AuCs₂I in P4/mmm | r2SCAN+D3(BJ) | heat of formation: -1.14 eV/atom
Al6PAs4Sb in P3m1 | PET-OMAD-S (machine-learned potential) | B_0: 66 GPa
AlZnY₂ in Amm2 | PBEsol | average volume per atom: 23.2 A^3/atom
RuPt in P4/mmm | optB88-vdW | electronic density of states near the Fermi level (within about 0.4 eV): 1.321 states/eV per atom
GaInHf₄N₂ in P6̄m2 | PBEsol (remark: without LO-TO splitting) | highest Γ-point phonon frequency: 544 1/cm
Mg2Zn3STe4 in R3m | PBEsol (remark: without LO-TO splitting) | highest Γ-point phonon frequency: 313 1/cm
GaRu₂Hf in Immm | r²SCAN | electronic density of states near the Fermi level (within about 0.4 eV): 0.838 states/eV per atom | maximum zone-centre phonon frequency ω_max of the modelled cell: 212.1 1/cm
ZnMgS₂ in Cm | BEEF-vdW | average volume per atom: 21.8 A^3/atom
Al₆IrSi₂ in P6̄2m | r²SCAN | theoretical E_gap: 0.00 eV
MoZnN₂ in P6₃/mmc, -0.75% biaxial strain in the (10-10) plane | PET-MAD-S 1.6+D3(BJ) (machine-learned potential) | ΔE vs. the undeformed cell: 2.088 meV/atom | mean biaxial stress (tension positive): -4.623 GPa
ZrSc₂Te₄ in Cmmm | HSE12 | electronic density of states near the Fermi level (within about 0.2 eV): 0.437 states/eV per atom
FeNaS₃ in R3̄, +1% biaxial strain in the (0001) plane | PET-MAD-S 1.6 (machine-learned potential) (remark: doubtful: it relaxed to a cell whose proportions differ from the given one's by over 8%) | ΔE vs. the undeformed cell: 1.031 meV/atom | mean biaxial stress (tension positive): 0.872 GPa